First-principles data

[GGA-PBEsol] Cs2H4KRb (Cmmm): G_Hill = 8.21 GPa, Young's modulus (Voigt–Reuss–Hill average) = 19.89 GPa, ω_max(Γ) of the simulation cell = 776.5 cm⁻¹, formation energy referenced to the Cmmm phases of Rb3KH4 and Cs3KH4 = 12.18 meV per atom, polycrystalline Poisson's ratio ν (Hill average) = 0.211, polycrystalline longitudinal elastic wave velocity vl = 2.760 km s⁻¹
[GGA-PBEsol] Sr2SH2 (I4/mmm): G_Hill = 23.69 GPa, Young's modulus (Voigt–Reuss–Hill average) = 60.92 GPa, elastic modulus C11 = 112.5 GPa, elastic modulus C12 = 11.72 GPa, elastic modulus C13 = 21.88 GPa
[PET-OMat-S (machine-learned potential)] As3Ga3In2P2 (R3m): G_Hill = 33.69 GPa, Young's modulus (Voigt–Reuss–Hill average) = 84.65 GPa, elastic modulus C11 = 106.0 GPa, elastic modulus C12 = 35.40 GPa, elastic modulus C13 = 29.03 GPa, elastic modulus C33 = 122.5 GPa
[GGA-PBEsol] Ca2GeSe4 (Ama2): G_Hill = 16.18 GPa, Young's modulus (Voigt–Reuss–Hill average) = 42.08 GPa, polycrystalline Poisson's ratio ν (Hill average) = 0.300, polycrystalline longitudinal elastic wave velocity vl = 3.608 km s⁻¹, S-wave velocity of the polycrystalline material = 1.929 km s⁻¹
[Stillinger-Weber (force field)] Cd3HgSTe3 (P3m1): G_Hill = 21.27 GPa, Young's modulus (Voigt–Reuss–Hill average) = 55.36 GPa, elastic modulus C11 = 76.12 GPa, elastic modulus C12 = 33.05 GPa, elastic modulus C13 = 29.77 GPa, elastic modulus C33 = 81.32 GPa
[LDA] AsCl5Rb2 (I4mm): G_Hill = 10.12 GPa, Young's modulus (Voigt–Reuss–Hill average) = 25.61 GPa, elastic modulus C11 = 29.03 GPa, elastic modulus C12 = 10.15 GPa, elastic modulus C13 = 14.37 GPa
[MACE-MPA-0 (machine-learned potential)] WMoRuNi (Pmm2): G_Hill = 80.29 GPa, Young's modulus (Voigt–Reuss–Hill average) = 218.9 GPa, polycrystalline Poisson's ratio ν (Hill average) = 0.363, polycrystalline longitudinal elastic wave velocity vl = 5.382 km s⁻¹, S-wave velocity of the polycrystalline material = 2.493 km s⁻¹, Debye temperature (elastic) = 345.9 K
[PET-OMAD-S (machine-learned potential)] HfZrCS (P-6m2): G_Hill = 111.7 GPa, Young's modulus (Voigt–Reuss–Hill average) = 273.5 GPa, elastic modulus C11 = 283.6 GPa, elastic modulus C12 = 93.25 GPa, elastic modulus C13 = 105.4 GPa, elastic modulus C33 = 315.6 GPa
[PET-OMat-S (machine-learned potential)] Al2CuRh2 (P3m1): G_Hill = 49.12 GPa, Young's modulus (Voigt–Reuss–Hill average) = 132.3 GPa, elastic modulus C11 = 223.7 GPa, elastic modulus C12 = 109.9 GPa, elastic modulus C13 = 89.08 GPa, elastic modulus C33 = 276.0 GPa
[PET-MAD-S 1.6+D3(BJ) (machine-learned potential)] Sr2V2O7 (C2/m): G_Hill = 23.07 GPa, Young's modulus (Voigt–Reuss–Hill average) = 61.93 GPa, polycrystalline Poisson's ratio ν (Hill average) = 0.342, polycrystalline longitudinal elastic wave velocity vl = 5.157 km s⁻¹, S-wave velocity of the polycrystalline material = 2.525 km s⁻¹, Debye temperature (elastic) = 333.5 K
[MACE-MPA-0+D3(BJ) (machine-learned potential)] O8PbSiSn5 (Imm2): G_Hill = 10.77 GPa, Young's modulus (Voigt–Reuss–Hill average) = 28.81 GPa, ω_max(Γ) of the simulation cell = 795.4 cm⁻¹, polycrystalline Poisson's ratio ν (Hill average) = 0.337, polycrystalline longitudinal elastic wave velocity vl = 2.759 km s⁻¹, S-wave velocity of the polycrystalline material = 1.367 km s⁻¹
[PET-MAD-S 1.6 (machine-learned potential)] HfRuZnZr (I4/mmm): G_Hill = 41.68 GPa, Young's modulus (Voigt–Reuss–Hill average) = 112.7 GPa, elastic modulus C11 = 180.6 GPa, elastic modulus C12 = 97.52 GPa, elastic modulus C13 = 107.2 GPa, elastic modulus C33 = 153.7 GPa
[Stillinger-Weber (force field)] CdHg4Te5 (Imm2): G_Hill = 15.43 GPa, Young's modulus (Voigt–Reuss–Hill average) = 41.28 GPa, polycrystalline Poisson's ratio ν (Hill average) = 0.338, polycrystalline longitudinal elastic wave velocity vl = 2.870 km s⁻¹, S-wave velocity of the polycrystalline material = 1.421 km s⁻¹, Debye temperature (elastic) = 147.0 K [expt.: Hg0.8Cd0.2Te (alloy, F-43m): Young's modulus = 48.1 GPa (single crystal, (111) face, Bridgman-grown)]
[r²SCAN] Br5K2Ni (I4mm): G_Hill = 3.97 GPa, Young's modulus (Voigt–Reuss–Hill average) = 10.95 GPa, elastic modulus C11 = 23.29 GPa, elastic modulus C12 = 12.40 GPa, elastic modulus C13 = 12.17 GPa, elastic modulus C33 = 16.25 GPa
[PET-OMat-S (machine-learned potential)] NbTi3CN3 (P3m1): G_Hill = 135.8 GPa, Young's modulus (Voigt–Reuss–Hill average) = 344.8 GPa, elastic modulus C11 = 460.0 GPa, elastic modulus C12 = 125.4 GPa, elastic modulus C13 = 107.1 GPa, elastic modulus C33 = 668.9 GPa
[PET-MAD-S 1.6 (machine-learned potential)] Nb2Ru3In (P4/mmm): G_Hill = 69.36 GPa, Young's modulus (Voigt–Reuss–Hill average) = 183.5 GPa, elastic modulus C11 = 284.9 GPa, elastic modulus C12 = 154.9 GPa, elastic modulus C13 = 114.4 GPa, elastic modulus C33 = 233.3 GPa
[PET-MAD-S 1.6 (machine-learned potential)] Br3Ca3P (Pm-3m): G_Hill = 26.67 GPa, Young's modulus (Voigt–Reuss–Hill average) = 64.87 GPa, elastic modulus C11 = 91.51 GPa, elastic modulus C12 = 11.43 GPa, elastic modulus C44 = 20.20 GPa, polycrystalline Poisson's ratio ν (Hill average) = 0.216
[PET-OMat-S (machine-learned potential)] PdAuZn (Cm): G_Hill = 37.06 GPa, Young's modulus (Voigt–Reuss–Hill average) = 101.8 GPa, polycrystalline Poisson's ratio ν (Hill average) = 0.374, polycrystalline longitudinal elastic wave velocity vl = 3.769 km s⁻¹, S-wave velocity of the polycrystalline material = 1.692 km s⁻¹, Debye temperature (elastic) = 226.6 K
[PET-OMat-S (machine-learned potential)] In2AlP2As (P3m1): G_Hill = 33.30 GPa, Young's modulus (Voigt–Reuss–Hill average) = 84.60 GPa, elastic modulus C11 = 112.5 GPa, elastic modulus C12 = 39.66 GPa, elastic modulus C13 = 31.63 GPa, elastic modulus C33 = 121.6 GPa
[PET-MAD-S 1.6 (machine-learned potential)] CaCs2I4 (I4/mmm): G_Hill = 5.54 GPa, Young's modulus (Voigt–Reuss–Hill average) = 14.26 GPa, elastic modulus C11 = 27.28 GPa, elastic modulus C12 = 3.15 GPa, elastic modulus C13 = 4.62 GPa, elastic modulus C33 = 21.68 GPa
[PET-OMAD-S (machine-learned potential)] GaKTe2 (I4/mcm): G_Hill = 14.30 GPa, Young's modulus (Voigt–Reuss–Hill average) = 34.87 GPa, elastic modulus C11 = 35.07 GPa, elastic modulus C12 = 13.90 GPa, elastic modulus C13 = 8.46 GPa, elastic modulus C33 = 56.32 GPa
[PET-OMat-S (machine-learned potential)] Al5RhRu4 (P4/mmm): G_Hill = 99.82 GPa, Young's modulus (Voigt–Reuss–Hill average) = 255.5 GPa, elastic modulus C11 = 295.8 GPa, elastic modulus C12 = 141.0 GPa, elastic modulus C13 = 142.3 GPa, elastic modulus C33 = 298.9 GPa
[PET-MAD-S 1.6 (machine-learned potential)] CsI3Rb2 (P-3m1): G_Hill = 5.84 GPa, Young's modulus (Voigt–Reuss–Hill average) = 14.54 GPa, elastic modulus C11 = 16.85 GPa, elastic modulus C12 = 4.20 GPa, elastic modulus C13 = 7.31 GPa, elastic modulus C33 = 14.29 GPa
[MACE-MPA-0 (machine-learned potential)] GeMoSi (I4mm): G_Hill = 143.7 GPa, Young's modulus (Voigt–Reuss–Hill average) = 344.1 GPa, polycrystalline Poisson's ratio ν (Hill average) = 0.197, polycrystalline longitudinal elastic wave velocity vl = 7.119 km s⁻¹, S-wave velocity of the polycrystalline material = 4.372 km s⁻¹, Debye temperature (elastic) = 589.4 K